DFT results

Task: estimate the r²SCAN result for BeCoSi (space group #129).
Answer: volume 10.3 Å³/atom